Computed values

rhombohedral Ag2 Ca1 Zn9 (space group R3̄m) | r2SCAN meta-GGA | optical dielectric constant (real part, 633 nm): -6.5 | imaginary part of the dielectric function at 633 nm: 28
tetragonal B2 C2 Ni2 Sc1 Y1 (space group P4mm) | r2SCAN meta-GGA | bare intraband plasma frequency ħω_p: 3.31 eV | unscreened plasma energy (minimum over polarisation directions): 3.22 eV | energy of the lowest plasmon mode: 13.30 eV | solar absorptance αs (opaque): 50 % | T_vis of a 10 nm film: 26 % | hyperbolic bandwidth: 0.00 eV
cubic Al1 Au1 Cu1 Mg1 (space group F4̄3m) | r2SCAN meta-GGA | elastic constant C11: 129 GPa | elastic constant C12: 104 GPa | elastic constant C44: 71.1 GPa
tetragonal Ag2 Y2 Zn1 (space group P4/mbm) | r2SCAN meta-GGA | B0: 70 GPa